DFT results

r2SCAN+rVV10 run on Mg(0001) coating on SrHfO₃(001) finished: equilibrium interfacial distance d_0 = 1.66 Å
r2SCAN+rVV10 run on Hf(0001) coating on YOF(0001) finished: equilibrium interfacial distance d_0 = 1.21 Å
r2SCAN+rVV10 run on Cu(111) on Ga2O3(11−20) (corundum structure) finished: equilibrium interfacial distance d_0 = 1.80 Å
r2SCAN+rVV10 run on Pd(111) coating on polar orthorhombic hafnia-structured HfO₂(100) finished: equilibrium interfacial distance d_0 = 1.72 Å
r2SCAN+rVV10 run on RuAl(110) coating on MgO(110) finished: equilibrium interfacial distance d_0 = 2.21 Å
r2SCAN+rVV10 run on Cu(001) coating on Si-terminated La₂SiO₅(010) finished: equilibrium interfacial distance d_0 = 1.71 Å
r2SCAN+rVV10 run on Zr(0001) coating on Li₂O(110) finished: equilibrium interfacial distance d_0 = 2.29 Å
r2SCAN+rVV10 run on NiAl(110) coating on LaAlO₃(11−20) finished: equilibrium interfacial distance d_0 = 2.11 Å
r2SCAN+rVV10 run on CuZn(110) on PbWO4(001) (scheelite structure) finished: equilibrium interfacial distance d_0 = 2.46 Å
r2SCAN+rVV10 run on CuAu(101) coating on Y₂Si₂O₇(111) finished: equilibrium interfacial distance d_0 = 1.46 Å
r2SCAN+rVV10 run on RuAl(110) coating on NaF(001) finished: equilibrium interfacial distance d_0 = 2.30 Å
r2SCAN+rVV10 run on Mo(110) coating on BaWO₄(101) finished: equilibrium interfacial distance d_0 = 2.32 Å
r2SCAN+rVV10 run on Sb(0001) on ZnO(11−20) (wurtzite structure) finished: equilibrium interfacial distance d_0 = 2.34 Å
r2SCAN+rVV10 run on Co(0001) on CaMoO4(001) (scheelite structure) finished: equilibrium interfacial distance d_0 = 1.58 Å
r2SCAN+rVV10 run on In(101) coating on BeO(10−10) finished: equilibrium interfacial distance d_0 = 3.02 Å
r2SCAN+rVV10 run on Cu(001) coating on Zr-terminated SrZrO₃(010) finished: equilibrium interfacial distance d_0 = 1.90 Å
r2SCAN+rVV10 run on Hf(0001) coating on LiYF₄(101) finished: equilibrium interfacial distance d_0 = 1.66 Å
r2SCAN+rVV10 run on Mo(110) coating on ZnO(11−20) finished: equilibrium interfacial distance d_0 = 1.33 Å
r2SCAN+rVV10 run on Ir(111) coating on corundum-structured Al₂O₃(0001) finished: equilibrium interfacial distance d_0 = 2.35 Å
r2SCAN+rVV10 run on CoAl(110) on TiO2-ended SrTiO3(001) (cubic perovskite structure) finished: equilibrium interfacial distance d_0 = 1.88 Å
r2SCAN+rVV10 run on Au(111) coating on LiGaO₂(010) finished: equilibrium interfacial distance d_0 = 2.23 Å
r2SCAN+rVV10 run on Cd(0001) on Na2O(111) (antifluorite structure) finished: equilibrium interfacial distance d_0 = 2.75 Å
r2SCAN+rVV10 run on CuAu(101) coating on HfSiO₄(100) finished: equilibrium interfacial distance d_0 = 2.06 Å
r2SCAN+rVV10 run on Cu(111) coating on rutile-structured SiO₂(100) finished: equilibrium interfacial distance d_0 = 2.63 Å
r2SCAN+rVV10 run on Bi(0001) coating on CaWO₄(112) finished: equilibrium interfacial distance d_0 = 1.97 Å
r2SCAN+rVV10 run on V(110) coating on Y₂O₃(110) finished: equilibrium interfacial distance d_0 = 1.65 Å
r2SCAN+rVV10 run on TiN(001) coating on TiO2-terminated SrTiO₃(001) finished: equilibrium interfacial distance d_0 = 1.91 Å
r2SCAN+rVV10 run on Cu(111) coating on LaGaO₃(010) finished: equilibrium interfacial distance d_0 = 1.58 Å
r2SCAN+rVV10 run on Pb(111) coating on YVO₄(110) finished: equilibrium interfacial distance d_0 = 2.68 Å
r2SCAN+rVV10 run on Cd(0001) coating on NaTaO₃(010) finished: equilibrium interfacial distance d_0 = 2.45 Å
r2SCAN+rVV10 run on Ni(111) coating on β-gallia-structured Ga₂O₃(010) finished: equilibrium interfacial distance d_0 = 1.79 Å
r2SCAN+rVV10 run on Rh(001) on Li2SiO3(100) (lithium metasilicate structure) finished: equilibrium interfacial distance d_0 = 2.19 Å